| crystal | space group | method | V/N [Å3/atom] |
|---|---|---|---|
| Ba2SrZnS4 | No. 65 | LDA | 26.9 |